1. cubic ordered Mg2Sn0.5Si0.5O4 (F-43m): PBE+D3 energy of mixing ΔE_mix (reference states: Mg2SiO4 and Mg2SnO4, both in space group Fd-3m) 32.05 meV per atom